Calculated properties

compound & system & functional & remark & adsorption energy before reaction (negative if bound) [eV] & reaction energy (from the separated reactants to the product) [eV] \\
\hline
bare Ge(111), with adatoms and rest atoms (2×2) & etch step CH2F2(g) → CH2F (on 1 Ge) + F (on 1 Ge) (CH2F2 breaking its C-F bond), lateral cell size: 1.66 nm² & r2SCAN+rVV10 & not checked against measurements & -0.21 & -1.50 \\